Zr-substituted perovskite SrTiO<sub>3</sub> (1 Zr on Ti sites per 4 formula units), biaxially strained (110) film, ε = 0%, space group P1; r²SCAN+rVV10 (remark: not checked against measurements; for one orientation of the dopants); effective coordination number (ECoN) of Zr 6; maximum displacement of zirconium atoms from their ideal sites 0.04 angstrom; mean distance between titanium and its coordinating neighbours 1.948 angstrom; d<sub>min</sub> of Ti bonds 1.864 angstrom; effective coordination number (ECoN) of Ti 5.7; maximum displacement of titanium atoms from their ideal sites 0.13 angstrom
perovskite BaTiO3 with 2 Zr for Ti in 8 formula units, one quasi-random cell, stress-free, space group Cm; r²SCAN+rVV10 (remark: not checked against measurements); effective coordination number (ECoN) of Zr 6; maximum displacement of zirconium atoms from their ideal sites 0.06 angstrom; mean distance between titanium and its coordinating neighbours 1.931 angstrom; d<sub>min</sub> of Ti bonds 1.827 angstrom; effective coordination number (ECoN) of Ti 4.8; maximum displacement of titanium atoms from their ideal sites 0.22 angstrom
P42/nmc ZrO<sub>2</sub> containing 6.25% uncompensated V_O per O site, no applied stress or strain, modeled with a Zr<sub>32</sub>O<sub>60</sub> cell; r²SCAN+rVV10; Zr effective coordination number 6.4; average bond length l<sub>av</sub> of Zr 2.158 angstrom; O effective coordination number 3.4; average bond length l<sub>av</sub> of O 2.157 angstrom
perovskite BaZrO3, (111) film at 0% biaxial strain, space group C2/m; r²SCAN+rVV10 (remark: not checked against measurements; its symmetry isn't settled); effective coordination number (ECoN) of Zr 6; maximum displacement of zirconium atoms from their ideal sites 0.00 angstrom; maximum displacement of oxygen atoms from their ideal sites 0.10 angstrom